DFT results

## SrMgAg2 in R-3m
MACE-MPA-0 (machine-learned potential) results
remark: without LO-TO splitting
highest-frequency Γ mode without LO–TO splitting: 215 cm⁻¹

## Ta3PtN in Pm-3m
DFT-PBEsol results
remark: without LO-TO splitting
highest-frequency Γ mode without LO–TO splitting: 675 cm⁻¹

## ZrTaNb4N6 in No. 187
PET-MAD-S 1.6 (machine-learned potential) results
bulk modulus K: 243 GPa

## FePt2Ni in P4/mmm, -2.25% uniaxial strain along [001]
DFT-r2SCAN results
unit-cell parameter a: 3.886 Å
unit-cell edge length c: 3.559 Å
density: 15.59 g/cm3
mean nearest-neighbor separation: 2.635 Å
d_min(Ni–first shell): 2.635 Å
distance from nickel to the furthest atom in its first coordination sphere: 2.748 Å
lab value: unstrained FePt2Ni (ferronickelplatinum, P4/mmm): a = 3.871, c = 3.635 Å, density = 15.39 g/cm³ (calculated from X-ray cell)